Relaxed structures from a DFT study of interstitial Ni at the In core of the 90° Shockley partial in InP (F-43m)

They can include metastable forms and reference structures, such as a clean host or a free molecule. Learned potentials proposed many of the starting structures, and made any amorphous part.

The defect in the dipole's cell (In288NiP288, charge +3, net moment 1 μB), relaxed in r2SCAN:
577
Lattice="20.4103 -20.5032 0.021 22.9027 20.5032 -0.0398 0 0 16.707" pbc="T T T"
P 16.286 -14.094 0.012
P 11.42 -10.678 0.025
P 25.88 -10.645 0.004
In 13.842 -9.808 0.018
In 21.09 -9.819 0.004
In 28.281 -9.807 0.015
P 21.137 -7.259 0
P 28.307 -7.257 0.011
P 13.889 -7.229 0.017
In 8.975 -6.365 0.015
In 16.331 -6.399 0.004
In 23.546 -6.393 -0.001
In 30.705 -6.415 0.025
P 30.784 -3.853 0.009
P 37.699 -3.92 -0.003
P 8.907 -3.783 0.006
P 16.459 -3.836 -0.001
In 18.913 -2.994 -0.003
In 8.343 0.458 0.04
P 36.885 2.935 -0.01
P 7.946 2.998 -0.005
P 22.051 2.989 -0.011
P 14.917 3.112 -0.005
In 17.345 3.884 -0.013
In 24.478 3.868 -0.015
P 17.415 6.429 0.006
P 24.594 6.423 -0.008
P 31.883 6.356 0.037
In 34.308 7.239 -0.007
In 12.674 7.288 -0.006
In 19.818 7.276 -0.005
In 27.019 7.267 -0.002
P 12.655 9.818 -0.004
P 19.835 9.827 0.003
P 27.059 9.831 -0.008
In 15.052 10.652 0.037
In 22.234 10.689 -0.011
In 29.48 10.684 0.006
P 22.184 13.247 -0.018
P 29.462 13.257 -0.016
In 17.399 14.038 -0.004
In 24.588 14.095 -0.024
In 14.28 0.637 0.144
In 31.866 3.776 0.109
P 15.011 13.194 0.09
In 33.188 -3.077 0.288
Ni 11.787 1.24 0.85
P 33.937 -0.608 0.898
P 36.011 -0.623 1.738
P 12.729 -3.707 2.043
P 30.038 -0.49 2.001
P 7.087 -0.443 2.04
P 15.679 -0.414 2.015
P 22.94 -0.429 2.025
In 4.676 0.437 2.028
In 40.871 0.449 2.027
In 18.139 0.45 2.048
In 25.383 0.452 1.976
In 6.746 3.919 2.048
In 23.235 17.515 2.041
P 22.881 20.066 2.02
P 17.638 -17.508 2.083
In 20.043 -16.643 2.085
P 19.919 -14.09 2.091
P 27.09 -14.049 2.079
In 15.032 -13.276 2.101
In 22.319 -13.231 2.09
P 15.04 -10.694 2.105
P 22.288 -10.677 2.09
P 29.457 -10.679 2.098
In 31.86 -9.871 2.094
In 10.216 -9.783 2.116
In 17.465 -9.831 2.097
In 24.683 -9.808 2.092
P 17.519 -7.262 2.098
P 24.72 -7.256 2.088
P 31.846 -7.341 2.096
P 10.234 -7.189 2.104
In 19.946 -6.409 2.091
In 27.119 -6.409 2.089
In 12.667 -6.311 2.081
P 27.222 -3.853 2.075
P 5.22 -3.844 2.098
P 20.095 -3.848 2.086
In 36.518 -3.135 2.1
In 7.634 -2.96 2.11
In 15.244 -2.952 2.07
In 22.522 -2.97 2.072
In 29.62 -3.03 2.092
P 4.394 2.987 2.059
P 18.463 2.991 2.082
P 25.702 2.997 2.056
P 11.518 3.074 2.057
In 35.547 3.714 2.077
In 28.161 3.826 2.068
In 20.88 3.856 2.076
In 13.88 3.996 2.131
P 35.51 6.311 2.068
P 20.993 6.41 2.083
P 28.24 6.393 2.079
P 13.856 6.514 2.102
In 30.676 7.232 2.13
In 9.072 7.287 2.074
In 16.267 7.296 2.104
In 23.4 7.278 2.081
P 16.255 9.832 2.119
P 23.433 9.837 2.08
P 30.706 9.817 2.095
In 18.649 10.68 2.094
In 25.845 10.687 2.079
P 18.594 13.228 2.093
P 25.811 13.249 2.067
In 20.981 14.094 2.073
In 28.225 14.098 2.074
P 20.85 16.65 2.053
In 34.229 -6.523 2.225
P 33.033 2.884 2.247
P 34.168 -3.988 2.411
In 32.345 0.418 2.643
In 10.855 0.599 3.103
P 39.584 -0.432 4.045
In 28.817 0.433 4.036
In 37.097 0.429 3.985
P 3.572 -0.448 4.141
P 19.336 -0.431 4.124
P 26.426 -0.43 4.124
In 1.154 0.438 4.141
In 21.778 0.445 4.121
In 8.24 0.596 4.052
P 36.859 2.971 4.145
In 39.298 3.836 4.125
In 24.5 3.861 4.145
P 24.45 16.651 4.134
In 19.648 17.532 4.129
P 21.238 -17.517 4.174
In 23.625 -16.646 4.174
P 16.283 -14.108 4.181
P 23.511 -14.097 4.179
In 18.7 -13.245 4.178
In 25.894 -13.225 4.177
P 11.423 -10.691 4.195
P 18.679 -10.684 4.181
P 25.856 -10.682 4.179
In 28.251 -9.852 4.179
In 13.837 -9.788 4.184
In 21.091 -9.826 4.179
P 21.139 -7.267 4.177
P 28.25 -7.316 4.179
P 13.866 -7.198 4.184
In 30.661 -6.576 4.19
In 16.315 -6.38 4.18
In 23.543 -6.395 4.174
In 9.028 -6.28 4.194
P 30.639 -4.057 4.165
P 37.712 -3.893 4.201
P 16.434 -3.809 4.173
P 23.679 -3.839 4.165
P 9.063 -3.659 4.181
In 3.947 -2.997 4.173
In 18.903 -2.969 4.167
In 26.086 -2.977 4.16
In 14.803 0.436 4.211
P 29.351 2.95 4.18
P 14.942 3.004 4.203
P 22.076 2.993 4.151
P 7.89 3.118 4.157
In 10.285 3.928 4.183
In 17.338 3.863 4.19
P 31.878 6.347 4.241
P 17.421 6.413 4.189
P 24.611 6.422 4.16
P 10.283 6.462 4.162
In 34.31 7.222 4.163
In 12.663 7.336 4.181
In 19.821 7.269 4.175
In 27.033 7.277 4.163
P 19.836 9.821 4.178
P 27.078 9.847 4.163
P 12.643 9.861 4.18
In 15.06 10.638 4.214
In 22.233 10.686 4.169
In 29.501 10.715 4.176
P 22.183 13.243 4.161
P 29.508 13.301 4.158
In 17.402 14.057 4.187
In 24.584 14.094 4.153
In 11.632 -2.977 4.255
In 31.849 3.768 4.33
P 15.032 13.172 4.266
In 32.925 -3.113 4.489
P 12.474 -0.546 4.593
P 32.245 -0.626 5.125
P 30.165 -0.623 5.946
P 36.133 -0.495 6.132
In 40.831 0.437 6.138
In 29.58 -3.116 6.238
In 7.639 -2.958 6.235
P 7.185 -0.413 6.153
P 22.9 -0.421 6.243
In 4.746 0.439 6.21
In 25.324 0.464 6.237
P 4.401 2.985 6.24
P 25.674 3.006 6.249
In 20.92 3.865 6.248
In 28.12 3.852 6.24
In 9.072 7.307 6.24
P 25.813 13.251 6.24
In 20.983 14.104 6.246
In 28.226 14.102 6.238
P 20.846 16.661 6.221
In 23.233 17.524 6.218
P 22.869 20.074 6.176
P 17.613 -17.516 6.258
In 20.026 -16.655 6.261
P 19.907 -14.099 6.27
P 27.092 -14.038 6.276
In 15.077 -13.234 6.271
In 22.309 -13.24 6.268
P 15.059 -10.666 6.267
P 22.279 -10.684 6.271
P 29.458 -10.66 6.269
In 10.216 -9.799 6.283
In 17.481 -9.815 6.269
In 24.674 -9.816 6.265
In 31.859 -9.848 6.298
P 24.706 -7.265 6.266
P 31.848 -7.315 6.303
P 10.235 -7.207 6.28
P 17.528 -7.25 6.262
In 12.684 -6.372 6.32
In 19.952 -6.399 6.262
In 27.107 -6.435 6.267
P 27.185 -3.884 6.261
P 5.223 -3.835 6.255
P 20.096 -3.838 6.252
In 22.523 -2.964 6.254
In 36.514 -3.041 6.274
In 15.29 -2.935 6.299
P 15.892 -0.426 6.322
In 18.283 0.439 6.27
P 11.469 3.019 6.262
P 18.521 2.991 6.26
In 35.644 3.838 6.276
In 6.742 3.931 6.263
In 13.82 3.977 6.272
P 21.012 6.42 6.26
P 28.226 6.411 6.26
P 35.561 6.398 6.253
P 13.854 6.498 6.253
In 16.263 7.293 6.275
In 23.417 7.281 6.251
In 30.66 7.251 6.306
P 16.254 9.83 6.301
P 23.442 9.839 6.255
P 30.699 9.826 6.271
In 18.651 10.672 6.266
In 25.853 10.688 6.251
P 18.603 13.218 6.265
In 34.242 -6.511 6.369
P 12.78 -3.792 6.388
P 33.221 2.941 6.428
P 34.195 -3.971 6.484
In 33.848 0.467 6.814
In 12.082 0.583 6.846
In 29.109 0.439 8.189
In 37.373 0.406 8.166
In 14.551 0.622 8.246
P 21.237 -17.52 8.346
In 23.621 -16.647 8.348
P 23.686 -3.827 8.346
In 3.974 -2.983 8.348
In 26.095 -2.952 8.343
P 3.618 -0.43 8.33
P 26.612 -0.422 8.256
P 39.766 -0.448 8.274
In 1.161 0.433 8.311
In 8.131 0.49 8.314
P 36.888 2.936 8.344
P 7.943 3.036 8.326
P 22.071 2.995 8.347
P 29.382 2.978 8.309
P 15.024 3.129 8.334
In 39.302 3.85 8.323
In 17.408 3.926 8.343
In 24.491 3.87 8.342
In 10.294 3.964 8.29
P 24.598 6.423 8.348
P 10.264 6.488 8.329
In 34.306 7.231 8.346
In 12.667 7.3 8.344
In 19.847 7.301 8.349
P 27.051 9.823 8.346
In 22.247 10.704 8.343
P 29.435 13.231 8.336
P 22.193 13.261 8.336
In 17.402 14.042 8.35
In 24.596 14.108 8.328
P 24.47 16.668 8.307
In 19.65 17.501 8.318
P 16.287 -14.096 8.365
P 23.518 -14.092 8.353
In 18.703 -13.235 8.362
In 25.891 -13.183 8.352
P 11.419 -10.688 8.378
P 18.678 -10.673 8.363
P 25.877 -10.64 8.355
In 13.85 -9.842 8.372
In 21.09 -9.816 8.359
In 28.276 -9.795 8.35
P 13.911 -7.273 8.374
P 21.136 -7.255 8.357
P 28.304 -7.247 8.356
In 8.945 -6.418 8.364
In 16.34 -6.409 8.365
In 23.545 -6.389 8.355
In 30.704 -6.41 8.378
P 8.85 -3.852 8.352
P 37.703 -3.917 8.351
P 16.485 -3.847 8.366
P 30.782 -3.848 8.361
In 11.289 -3.04 8.38
In 18.935 -2.99 8.356
P 10.461 -0.562 8.399
P 19.363 -0.454 8.375
In 21.768 0.449 8.351
P 31.88 6.351 8.391
P 17.451 6.462 8.358
In 27.02 7.262 8.353
P 12.655 9.828 8.351
P 19.849 9.848 8.357
In 15.054 10.657 8.39
In 29.47 10.664 8.36
P 15.014 13.198 8.444
In 31.863 3.772 8.463
In 33.188 -3.076 8.64
P 33.937 -0.607 9.25
P 36.011 -0.622 10.089
P 15.663 -0.384 10.348
In 11.478 0.636 10.317
P 17.643 -17.507 10.439
In 20.049 -16.645 10.441
P 19.922 -14.092 10.446
P 27.085 -14.043 10.432
In 22.322 -13.233 10.443
P 22.29 -10.678 10.443
P 29.449 -10.643 10.439
In 31.86 -9.863 10.448
In 24.685 -9.809 10.447
P 24.72 -7.256 10.441
P 31.847 -7.334 10.449
In 12.676 -6.371 10.425
In 27.12 -6.41 10.442
P 27.223 -3.854 10.429
P 12.755 -3.781 10.377
In 22.523 -2.968 10.436
In 29.619 -3.03 10.446
In 15.255 -2.933 10.409
P 30.037 -0.49 10.357
P 22.928 -0.426 10.429
In 18.126 0.444 10.403
In 25.375 0.449 10.353
In 40.887 0.451 10.378
P 4.396 2.986 10.419
P 18.485 2.986 10.437
P 25.699 2.994 10.42
P 11.443 3.135 10.404
In 35.546 3.712 10.43
In 28.158 3.822 10.426
In 6.74 3.924 10.385
In 20.894 3.858 10.434
In 13.861 3.954 10.41
P 35.51 6.309 10.423
P 21 6.413 10.439
P 28.237 6.388 10.435
P 13.845 6.482 10.44
In 9.051 7.332 10.395
In 16.256 7.286 10.444
In 23.404 7.282 10.437
P 23.436 9.841 10.435
P 30.702 9.806 10.449
In 18.647 10.678 10.446
In 25.847 10.692 10.433
P 18.595 13.228 10.447
P 25.812 13.256 10.422
In 20.983 14.096 10.428
In 28.225 14.108 10.426
P 20.855 16.653 10.407
In 23.241 17.518 10.396
P 22.904 20.071 10.371
In 15.034 -13.285 10.457
P 15.045 -10.707 10.465
In 10.213 -9.8 10.47
In 17.466 -9.831 10.456
P 17.523 -7.26 10.464
P 10.228 -7.209 10.453
In 19.949 -6.406 10.452
P 5.223 -3.827 10.451
P 20.097 -3.844 10.457
In 36.52 -3.133 10.454
In 7.639 -2.953 10.461
P 7.209 -0.396 10.518
In 4.745 0.443 10.452
In 30.673 7.224 10.485
P 16.252 9.825 10.471
In 34.231 -6.519 10.578
P 33.032 2.883 10.602
P 34.169 -3.986 10.764
In 32.346 0.417 10.997
In 37.094 0.43 12.334
P 12.286 -0.502 12.384
P 39.581 -0.433 12.386
In 28.819 0.431 12.395
P 21.245 -17.516 12.532
In 23.633 -16.644 12.535
P 16.284 -14.108 12.539
P 23.514 -14.096 12.535
In 18.7 -13.245 12.532
In 25.898 -13.229 12.537
P 18.681 -10.685 12.538
P 25.858 -10.685 12.535
In 13.84 -9.8 12.543
In 21.093 -9.828 12.533
In 28.25 -9.849 12.537
P 21.143 -7.27 12.534
P 28.25 -7.314 12.534
P 13.871 -7.212 12.541
In 30.662 -6.575 12.545
In 16.311 -6.364 12.537
In 23.547 -6.399 12.531
In 9.019 -6.302 12.541
P 30.641 -4.056 12.519
P 16.416 -3.784 12.537
P 23.682 -3.844 12.524
P 9.035 -3.683 12.53
In 3.951 -2.997 12.532
In 11.58 -3.011 12.51
In 18.889 -2.964 12.528
In 26.089 -2.984 12.518
P 3.587 -0.446 12.526
P 19.227 -0.415 12.542
P 26.431 -0.437 12.489
In 1.161 0.44 12.503
In 21.703 0.441 12.509
In 14.7 0.467 12.537
P 29.351 2.948 12.537
P 14.921 3.011 12.512
P 22.059 2.985 12.519
P 36.859 2.971 12.498
P 7.912 3.143 12.498
In 39.298 3.836 12.479
In 17.331 3.864 12.522
In 24.488 3.854 12.507
In 10.269 4.052 12.489
P 17.408 6.411 12.535
P 24.604 6.416 12.519
P 10.257 6.559 12.491
In 34.31 7.22 12.518
In 12.667 7.335 12.518
In 19.811 7.266 12.525
In 27.027 7.272 12.519
P 19.832 9.817 12.531
P 27.073 9.842 12.517
P 12.649 9.861 12.53
In 22.23 10.684 12.523
In 29.495 10.708 12.528
P 22.183 13.241 12.516
P 29.498 13.294 12.51
In 17.404 14.057 12.54
In 24.584 14.094 12.509
P 24.453 16.652 12.491
In 19.648 17.531 12.482
P 11.423 -10.694 12.553
P 37.712 -3.893 12.554
In 8.254 0.635 12.615
P 31.878 6.345 12.597
In 15.063 10.64 12.566
P 15.034 13.173 12.619
In 31.848 3.766 12.686
In 32.927 -3.113 12.842
P 32.249 -0.626 13.478
In 10.944 0.649 14.17
P 30.171 -0.626 14.301
P 36.133 -0.496 14.483
In 40.811 0.436 14.483
P 22.84 20.065 14.511
P 17.61 -17.516 14.612
In 20.022 -16.653 14.613
P 19.907 -14.099 14.623
P 27.098 -14.051 14.635
In 15.076 -13.23 14.629
In 22.31 -13.24 14.623
P 15.057 -10.66 14.631
P 22.282 -10.685 14.624
P 29.457 -10.653 14.631
In 31.863 -9.853 14.649
In 10.215 -9.794 14.639
In 17.479 -9.811 14.621
In 24.678 -9.821 14.622
P 24.711 -7.271 14.621
P 10.231 -7.199 14.633
P 17.524 -7.245 14.614
In 19.951 -6.4 14.616
In 27.112 -6.443 14.628
In 12.672 -6.348 14.647
P 27.191 -3.892 14.617
P 5.226 -3.839 14.613
P 20.089 -3.841 14.607
In 29.583 -3.118 14.593
In 7.642 -2.968 14.607
In 22.517 -2.972 14.609
In 36.513 -3.042 14.626
P 22.884 -0.427 14.595
In 4.724 0.446 14.618
In 25.313 0.461 14.59
P 4.413 2.99 14.603
P 18.462 2.974 14.613
P 25.67 3.002 14.605
P 11.393 3.116 14.551
In 20.881 3.848 14.605
In 35.644 3.84 14.629
In 6.767 3.913 14.633
In 13.802 3.933 14.585
In 28.117 3.851 14.596
P 20.99 6.405 14.613
P 28.225 6.411 14.615
P 35.562 6.4 14.608
P 13.83 6.464 14.598
In 9.069 7.317 14.612
In 16.24 7.273 14.625
In 23.4 7.271 14.605
P 23.435 9.831 14.609
P 30.698 9.829 14.623
In 18.642 10.66 14.62
In 25.848 10.682 14.606
P 18.597 13.208 14.619
P 25.813 13.246 14.595
In 20.977 14.096 14.6
In 28.227 14.098 14.596
P 20.84 16.654 14.575
In 23.227 17.517 14.573
P 31.849 -7.319 14.656
In 34.242 -6.512 14.722
P 12.742 -3.755 14.671
In 15.233 -2.927 14.651
P 7.171 -0.427 14.651
In 18.049 0.438 14.66
In 30.659 7.253 14.66
P 16.244 9.813 14.654
P 34.194 -3.972 14.837
P 15.539 -0.366 14.773
P 33.223 2.941 14.782
In 33.85 0.466 15.169
P 10.893 -0.358 16.521
In 29.116 0.44 16.537
In 37.368 0.405 16.519
P 39.759 -0.45 16.625
P 26.621 -0.426 16.596
P 21.232 -17.515 16.697
In 23.62 -16.641 16.704
P 23.518 -14.089 16.708
In 18.702 -13.235 16.714
In 25.896 -13.188 16.709
P 18.678 -10.673 16.712
P 23.69 -3.833 16.695
In 3.965 -2.999 16.706
In 26.097 -2.954 16.694
In 11.345 -2.92 16.685
P 3.523 -0.458 16.662
P 19.292 -0.45 16.687
In 1.096 0.435 16.651
In 21.72 0.445 16.678
P 29.385 2.979 16.66
In 10.274 3.946 16.689
In 39.298 3.851 16.676
P 10.273 6.474 16.691
P 24.46 16.654 16.661
In 19.646 17.498 16.671
